DFT results

Q: What does r2SCAN+rVV10 give for C4H10Cl2NOP (P21/c)?
A: The field gradient Vzz (N) is -9.18 ×10²¹ V/m², the field gradient's asymmetry (N) is 0.36, the quadrupole coupling size (N) is 4.54 MHz and the highest NQR line (N) is 3.81 MHz.

Q: What does DFT-r2SCAN give for CsAg2P6O18 (C2/m)?
A: The magnetisation is 0.029 T and the spin polarisation at Fermi level is 100 %.

Q: What does DFT-r2SCAN give for Ni5SiB (P4/mmm)?
A: The shear modulus is 97.6 GPa, the Young's modulus is 258 GPa, the Poisson ratio is 0.32, the density is 7.95 g/cm³, the hydrostatic bulk modulus is 243 GPa and the universal anisotropy index is 0.70.

Task: estimate the DFT-r2SCAN result for SrCo2AsP (I4mm).
Answer: electrons per atom (filled shells, P 3p) 4.0 and band centre from the Fermi level (filled shells, P 3p) -4.41 eV

Q: What does DFT-r2SCAN give for La2FeNiSi4 (Amm2)?
A: The elastic constant (C11) is 191 GPa, the elastic constant (C12) is 63.4 GPa, the elastic constant (C13) is 72.2 GPa, the elastic constant (C22) is 178 GPa, the elastic constant (C23) is 66.8 GPa and the elastic constant (C33) is 166 GPa.

Q: What does r2SCAN+U+rVV10 give for NiTeO4 (P2/m)?
A: The net magnetic moment is 0.00 μB/atom.

Q: What does r2SCAN+rVV10 give for Pb3Pa2Se8 (C2/m)?
A: The electron mass (at 23° from [101]) is 2.5 m_e, the electron mass (along b) is 4.7 m_e and the electron mass (at 19° from [10−1]) is 47 m_e.

Q: What does r2SCAN+rVV10 give for NaPbAuS2 (P2/c)?
A: The nearest neighbours (Au–S) is 2.30 Å, the nearest neighbours (Pb–S) is 2.82 Å and the nearest neighbours (Na–S) is 2.88 Å.

Q: What does DFT-r2SCAN give for HfZr2Fe3 (P4/mmm)?
A: The mean Bader charge (Hf) is 1.24 e, the mean Bader charge (Zr) is 1.24 e and the mean Bader charge (Fe) is -1.24 e.

Task: estimate the DFT-HSE06 result for Ir2VTe6 (C2/m).
Answer: calculated least direct gap 0.24 eV

Q: What does DFT-r2SCAN give for ErFe2B2 (I4/mmm)?
A: The field gradient Vzz (Fe) is -1.43 ×10²¹ V/m², the field gradient's asymmetry (Fe) is 0.00, the field gradient Vzz (B) is 0.36 ×10²¹ V/m², the field gradient's asymmetry (B) is 0.00, the quadrupole coupling size (B) is 0.354 MHz and the highest NQR line (B) is 0.177 MHz.

Q: What does DFT-r2SCAN give for Pd3Cu (I4/mmm)?
A: The interband ε2 (0.5 eV) is 101, the interband ε2 (0.75 eV) is 87, the interband ε2 (1 eV) is 56, the interband ε2 (1.25 eV) is 38, the interband ε2 (1.5 eV) is 29 and the interband ε2 (2 eV) is 18.

Q: What does r2SCAN+rVV10 give for C6H8N2O4S (P21/m)?
A: The electron mass (along a) is 1.9 m_e and the electron mass (along b) is 4.3 m_e.

Task: estimate the r2SCAN+SOC result for Sr3ScSb3 (P21/c).
Answer: valence spin splitting 0.00 meV, valence spin splitting coefficient α 0.00 eV Å, conduction spin splitting 0.00 meV and conduction spin splitting coefficient α 0.00 eV Å

Q: What does DFT-r2SCAN give for SrAg3Ti4O12 (Im-3)?
A: The formation energy is -2.38 eV/atom.

Task: estimate the DFT-r2SCAN result for Ca3LaB24 (Cmmm).
Answer: formation energy -0.52 eV/atom

Task: estimate the DFT-r2SCAN result for Na2Ru(NO)(NO2)4(OH)·2H2O (C2/m).
Answer: mean Bader basin volume (Na) 8.6 Å³, mean Bader basin volume (Ru) 11.8 Å³, mean Bader basin volume (N) 8.7 Å³, mean Bader basin volume (H) 2.4 Å³ and mean Bader basin volume (O) 16.8 Å³

Task: estimate the DFT-r2SCAN result for the 237Np Mössbauer spectrum of NpNiSi3 (I4mm).
Answer: isomer shift against NpAl2 (Np) 18 mm/s

Task: estimate the DFT-r2SCAN result for Y3Pd4Zn4 (Immm).
Answer: plasma frequency 3.86 eV, rms Fermi velocity 5.02 ×10⁵ m/s, resistivity times mean free path 17.4 ×10⁻¹⁶ Ω m², lowest plasma frequency 3.22 eV, highest plasma frequency 4.78 eV and resistivity times mean free path along best axis 11.8 ×10⁻¹⁶ Ω m²

Task: estimate the r2SCAN+rVV10 result for FrAgCl4 (C2/c).
Answer: mean Bader basin volume (Fr) 40.6 Å³, mean Bader basin volume (Ag) 16.5 Å³ and mean Bader basin volume (Cl) 31.2 Å³

Q: What does DFT-r2SCAN give for RhPdCu (P4/nmm)?
A: The interband ε2 (3 eV) is 11 and the interband ε2 (5 eV) is 5.3.

Task: estimate the r2SCAN+rVV10 result for KBa2AcS4 (P2/m).
Answer: mean electron effective mass 0.50 m_e

Q: What does DFT-r2SCAN give for NiAu6 (C2/m)?
A: The nearest neighbours (Ni–Au) is 2.74 Å and the nearest neighbours (Au–Au) is 2.75 Å.

Q: What does DFT-HSE06 give for PtGeO4 (Cmmm)?
A: The calculated band gap is 1.25 eV.